DFT results

1. gas-phase reaction of Co(CH$_{2}$CHCH$_{2}$)(CO)$_{2}$ with SiH$_{4}$ giving the oxidative-addition product CoH(CH$_{2}$CHCH$_{2}$)(SiH$_{3}$)(CO)$_{2}$: transition-state theory with Eckart tunneling on r²SCAN-D4//ωB97X-D3(BJ) (remark: the same calculation in ωB97M-V missed its lab check on rates; part of the path wasn't followed, so the barrier may be higher; overstated, as the saddle lies below the reactants; may be far slower at low pressure) log10 of the bimolecular rate constant in cm³/(molecule·s) at 100 °C (high-pressure limit) -10.6, log10 of the bimolecular rate constant in cm³/(molecule·s) at 200 °C (high-pressure limit) -11.3, log10 of the bimolecular rate constant in cm³/(molecule·s) at 300 °C (high-pressure limit) -11.7, log10 of the bimolecular rate constant in cm³/(molecule·s) at 400 °C (high-pressure limit) -11.9
2. amorphous Si$_{3}$N$_{4}$ surface terminated with 4.3 NH$_{2}$ and 4.3 NH per nm², etch step (*N)3Si(NH2) + H2O(g) → (*N)2Si(NH2)(OH) + *NH (H2O breaking the Si-N back bond), at the Si that starts bonded to N at 1.73, N at 1.73, N at 1.79 and N at 1.79 Å, whose 1.79 Å bond breaks, 1.16 nm² cell: r²SCAN+rVV10 (remark: one patch of a glass that a learned potential made; one site of one small amorphous model; the surface is metastable, as it has a lower form) Hirshfeld charge at the saddle point on the Si atom taking part in the reaction 0.48 e, Hirshfeld charge at the saddle point on the O atom taking part in the reaction -0.23 e, Hirshfeld charge at the saddle point on the H atom taking part in the reaction 0.08 e
3. amorphous InGaZnO$_{4}$ cooled from the melt at 270 K/ps, O atom (bonded to 1 In and 2 Ga; 2.20 Å from the defect) at an O vacancy (charge 0; the missing O was bonded to 2 In and 1 Ga; nearest metals In at 1.7 Å, In at 1.8 Å, Ga at 2.4 Å, Ga at 3.5 Å and In at 3.7 Å): LAK on r²SCAN geometries (remark: such values missed their lab check; a learned potential made the glass; includes a lasting rearrangement of the glass) ¹⁷O quadrupole coupling constant (C_Q) 5.15 MHz
4. CF$_{2}$CN⁻ formation from gaseous C$_{2}$F$_{5}$CN by electron-induced dipolar dissociation with loss of CF$_{3}$⁺, parent molecule: pentafluoropropionitrile: ωB97M-V//ωB97X-D3(BJ) (remark: not checked against measurements) thermodynamic energy threshold E$_{thr}$ at 0 K 10.67 eV
5. wurtzite AlN (P63mc), interstitial C, in its lowest form at each charge: DFT-HSE06 (remark: the spin is unsure; not checked against measurements) thermodynamic transition level ε(+1/0) relative to the valence band maximum at a hydrostatic volumetric strain of -1.5% 2.798 eV, thermodynamic transition level ε(+1/0) relative to the valence band maximum at a hydrostatic volumetric strain of +1.5% 2.805 eV, (+1/0) charge transition level above the VBM at -2% biaxial strain in the (001) plane 2.909 eV, (+1/0) charge transition level above the VBM at +2% biaxial strain in the (001) plane 2.616 eV, thermodynamic transition level (+1/0) relative to the valence band maximum, uniaxial stress along [100] giving -1% strain, energetically preferred orientation 2.832 eV, thermodynamic transition level (+1/0) relative to the valence band maximum, uniaxial stress along [100] giving +1% strain, energetically preferred orientation 2.770 eV
6. amorphous WO3 with 4.1 OH per nm² (a model of tungsten's native oxide), carrying the product of Mo(CO)6 → Mo(CO)5* + CO, reaction Mo(CO)5* + H2 → Mo(CO)4(H2)* + CO, 1.46 nm² cell: optB88-vdW//r²SCAN+rVV10 (remark: not checked against measurements; one patch of a glass that a learned potential made; the precursor's own reaction is doubtful; the reference surface relaxed to a lower form) energy of the adsorbed products relative to the separated reactants 0.74 eV, E(separated products) − E(separated reactants) 1.04 eV, byproduct desorption energy, E$_{des}$ 0.30 eV
7. Ru(10$\bar{1}$5) with adsorbed N$_{2}$: r²SCAN+rVV10//rev-vdW-DF2 (remark: the same calculation in rev-vdW-DF2 missed its lab check on binding energies) harmonic free energy of adsorption at 10 Pa and 200 °C 0.01 eV, harmonic free energy of adsorption at 10 Pa and 300 °C 0.26 eV, harmonic free energy of adsorption at 10 Pa and 400 °C 0.51 eV
8. polar orthorhombic (Pca21) ZrO2 with Ca on 3.12% of the cation sites and compensating vacancies on 1.56% of the O sites, (111) film at -2% biaxial strain, one quasi-random Zr31CaO63 cell: DFT-r2SCAN (remark: not checked against measurements) mean static dielectric constant at fixed strain 25.1, clamped out-of-plane dielectric constant of the film (static) 26.9, tr(ε$_{∞}$)/3 4.97, low-frequency dielectric constant along [100], the long axis, at constant strain 20.8, clamped static relative permittivity along b 25.5, low-frequency dielectric constant along [001], the polar axis, at constant strain 28.8
9. gas-phase dissociative electron attachment e⁻ + Ta(OMe) → Ta + OCH3⁻: ωB97M-V//ωB97X-D3(BJ) (remark: not checked against measurements; includes a large, rough spin-orbit shift; an atom's spin-orbit lowering may be too small) thermodynamic energy threshold E$_{thr}$ at 0 K 2.76 eV
10. amorphous HfO$_{2}$ with 6.7 OH/nm², reaction [C4H9O3P]H* + MoO2Cl2 → [C4H9O3P]MoO2Cl* + HCl at a full inhibitor layer of butylphosphonic acid (bound by BuPO3H2 + OH* → PC4H10O3* + H2O; 3.3 per nm²), 1.19 nm² cell, gas at 10 Pa: transition-state theory on r²SCAN+rVV10 (remark: not checked against measurements; an unconfirmed saddle; one patch of a glass that a learned potential made; with estimated vibrations) Arrhenius activation energy of the reaction from the adsorbed state at 400 °C 0.74 eV, base-10 logarithm of the Arrhenius A factor for reaction from the adsorbed precursor state in s⁻¹ at 400 °C 13.3, log10(k/s⁻¹) from the adsorbed state at 400 °C 7.8, log10 of the reverse rate constant in s⁻¹ at 400 °C 10.7, log10 of the probability of reaction per gas-surface collision at 400 °C -5.0
11. isolated neutral Be–Rb atom pair, lowest electronic state found, head-on collision, by centre-of-mass energy: scalar-relativistic MP2 (remark: not checked against measurements) distance of closest approach r$_{0}$ at E = 1 eV 2.503 Å, distance of closest approach r$_{0}$ at E = 3 eV 1.977 Å, distance of closest approach r$_{0}$ at E = 10 eV 1.436 Å, distance of closest approach r$_{0}$ at E = 30 eV 1.105 Å, distance of closest approach r$_{0}$ at E = 100 eV 0.787 Å, distance of closest approach r$_{0}$ at E = 300 eV 0.539 Å
12. W at the Σ5 (001) twist grain boundary in fcc Rh, substituting on the most compressed Rh site, one solute atom per 0.72 nm²: DFT-r2SCAN (remark: this method missed its lab check) solute segregation energy, referenced to a substitutional site in bulk Rh (negative values favour segregation) 0.07 eV
13. bare InP (110) substrate, O atom (bonded to H and C; donating an H bond to O) of intact adsorbed acetylacetone (enol), coverage 0.68 per nm²: r²SCAN on r²SCAN+rVV10 geometries (remark: less sure, as electrons probably drifted into a level that the hole pulls down) final-state Bader charge of O, including the core-hole charge -0.77 e, extra electrons in the adsorbate's Bader volumes with the core hole relative to the ground state (overestimate of charge transfer) 0.24
14. CsCl-type LuIr, r2SCAN structure: DFT-r2SCAN Fermi velocity averaged over the Fermi surface 6.46 ×10⁵ m/s
15. clean (100) surface of TiN, reaction HfCp2Cl2 → C10H9Cl2Hf* + H* (by C-H scission, with the H going to the surface's N; HfCp2Cl2 = dichlorobis(cyclopentadienyl)hafnium), 1.16 nm² cell, gas at 10 Pa: transition-state theory on optB88-vdW//r²SCAN+rVV10 (remark: r2SCAN+rVV10 missed its lab check on sticking probabilities; the product can fall back, so it assumes a further step that takes 1 s; with estimated vibrations) log10 of the net rate per site in s⁻¹ at 150 °C, for this reaction in the absence of competing ones -7.3, log10 of the net rate per site in s⁻¹ at 250 °C, for this reaction in the absence of competing ones -7.9, log10 of the net rate per site in s⁻¹ at 350 °C, for this reaction in the absence of competing ones -8.8, log10 of the net rate per site in s⁻¹ at 450 °C, for this reaction in the absence of competing ones -9.4
16. transition state of the gas-phase abstraction Co(tmeda)Cl2 + CH3 → Co(tmeda)Cl + CH3Cl, triplet path; tmeda: tetramethylethylenediamine: ωB97X-D3(BJ) sum of atomic spin populations over the first reactant 2.02